PBE predicts that the (001) surface of Mo2CoS4 (space group C2/m) (10.8 Å film) has an average nearest-neighbor distance of 2.272 Å, a film thickness t from the outermost nuclear positions of 10.46 Å and a shortest interatomic distance of 2.111 Å.
PBE gives the (11-20) surface plane of Mo1 N4 Nb2 Ti1 (space group P-6m2) (4.4 Å film) an average nearest-neighbor distance of 2.039 Å, a film thickness t from the outermost nuclear positions of 2.764 Å and a shortest interatomic distance of 1.931 Å.
rev-vdW-DF2 predicts that a two-dimensional crystal of Bi1 Sb1 Se4 Sn1 (space group R3m) (1 layer) has an average nearest-neighbor distance of 2.903 Å, a distance between the outermost atomic planes of 10.53 Å and a cell length a of 4.132 Å.
PBE gives the (11-20) surface plane of Al3 Ni1 Pt1 (space group P3m1) (8.3 Å film) an average nearest-neighbor distance of 2.470 Å, a film thickness t from the outermost nuclear positions of 6.295 Å and a shortest interatomic distance of 2.409 Å.
PBEsol predicts that the (001) surface plane of rock-salt indium nitride (space group Fm-3m) (4.7 Å film) has an average nearest-neighbor distance of 2.289 Å, a film thickness t from the outermost nuclear positions of 2.311 Å and a shortest interatomic distance of 2.289 Å.
PBE predicts that the (100) surface of Ta2Ga3 (space group P4/m) (22.4 Å film) has an average nearest-neighbor distance of 2.693 Å, a film thickness t from the outermost nuclear positions of 21.57 Å and a shortest interatomic distance of 2.642 Å.
PBEsol predicts that the (001) surface plane of B27-titanium monoboride (4.5 Å film) has an average nearest-neighbor distance of 1.959 Å, a film thickness t from the outermost nuclear positions of 3.311 Å and a shortest interatomic distance of 1.748 Å.
PBE gives a two-dimensional crystal of Cr1 Pt3 Se8 (remark: not the ground state) an average nearest-neighbor distance of 2.522 Å, a distance between the outermost atomic planes of 2.781 Å, a cell length a of 7.340 Å, an avg. distance from Cr to its 6 NNs of 2.531 Å and an avg. distance from Pt to its 6 NNs of 2.527 Å.
PBEsol predicts that the (10-10) surface of hcp Cd (space group P63/mmc) (15.2 Å film) has an average nearest-neighbor distance of 2.933 Å, a film thickness t from the outermost nuclear positions of 13.07 Å and a shortest interatomic distance of 2.933 Å.
LDA predicts that the (10-10) surface of Ag2F (space group P-3m1) (10.0 Å film) has an average nearest-neighbor distance of 2.323 Å, a film thickness t from the outermost nuclear positions of 8.757 Å and a shortest interatomic distance of 2.290 Å.
PBEsol predicts that the (001) surface plane of NbO<sub>2</sub> (niobium dioxide) (space group C2/m) (18.9 Å film) has an average nearest-neighbor distance of 1.924 Å, a film thickness t from the outermost nuclear positions of 17.03 Å and a shortest interatomic distance of 1.774 Å.
PBEsol gives the (010) surface plane of In3 Sn1 (space group Cm) (8.3 Å film) an average nearest-neighbor distance of 2.854 Å, a film thickness t from the outermost nuclear positions of 5.652 Å and a shortest interatomic distance of 2.802 Å.
PBEsol predicts that the (11-20) surface plane of Ag1 Cd1 (space group P-6m2) (7.5 Å film) has an average nearest-neighbor distance of 2.831 Å, a film thickness t from the outermost nuclear positions of 6.118 Å and a shortest interatomic distance of 2.814 Å.
PBE predicts that the (11-20) surface plane of Cl4 Cs1 K3 (space group R-3m) (4.6 Å film) has an average nearest-neighbor distance of 3.035 Å, a film thickness t from the outermost nuclear positions of 2.669 Å and a shortest interatomic distance of 2.994 Å.
PBEsol predicts that the (11-20) surface plane of Co1 Cu1 Pt1 (space group P3m1) (5.3 Å film) has an average nearest-neighbor distance of 2.404 Å, a film thickness t from the outermost nuclear positions of 4.014 Å and a shortest interatomic distance of 2.313 Å.
PBEsol gives the (100) surface plane of Mo1 O4 W1 (space group Cmmm) (3.5 Å film) an average nearest-neighbor distance of 1.945 Å, a film thickness t from the outermost nuclear positions of 2.691 Å and a shortest interatomic distance of 1.901 Å.
PBEsol predicts that the (010) surface plane of CdP<sub>4</sub> (cadmium tetraphosphide) (space group P2<sub>1</sub>/c) (7.7 Å film) has an average nearest-neighbor distance of 2.295 Å, a film thickness t from the outermost nuclear positions of 6.841 Å and a shortest interatomic distance of 2.184 Å.
PBEsol predicts that the (11-20) surface plane of Na1 Sb1 Te2 (space group R-3m) (8.7 Å film) has an average nearest-neighbor distance of 2.901 Å, a film thickness t from the outermost nuclear positions of 6.624 Å and a shortest interatomic distance of 2.820 Å.
PBE+D3(BJ) gives a two-dimensional crystal of ZrTe<sub>2</sub> (zirconium ditelluride) (space group P-3m1) (3 layers) an average nearest-neighbor distance of 2.884 Å, a distance between the outermost atomic planes of 16.81 Å and an avg. interlayer spacing of 6.569 Å.
PBE gives the (010) surface plane of MnP-type chromium arsenide (7.2 Å film) an average nearest-neighbor distance of 2.461 Å, a film thickness t from the outermost nuclear positions of 5.803 Å and a shortest interatomic distance of 2.424 Å.
PBEsol gives the (010) surface plane of Cd1 Hg4 Se6 Zn1 (space group Cm) (6.4 Å film) an average nearest-neighbor distance of 2.536 Å, a film thickness t from the outermost nuclear positions of 4.680 Å and a shortest interatomic distance of 2.448 Å.
PBEsol gives the (001) surface plane of θ-aluminum oxide (space group C2/m) (16.4 Å film) an average nearest-neighbor distance of 1.775 Å, a film thickness t from the outermost nuclear positions of 15.37 Å and a shortest interatomic distance of 1.709 Å.
PBE gives the (001) surface plane of Al4 Ge1 O8 (space group C2/m) (22.9 Å film) an average nearest-neighbor distance of 1.805 Å, a film thickness t from the outermost nuclear positions of 22.06 Å and a shortest interatomic distance of 1.726 Å.
PBE+D3(BJ) predicts that a sheet of CdCl2 (space group R-3m) (3 layers) has an average nearest-neighbor distance of 2.656 Å, a distance between the outermost atomic planes of 14.69 Å and an avg. interlayer spacing of 5.888 Å.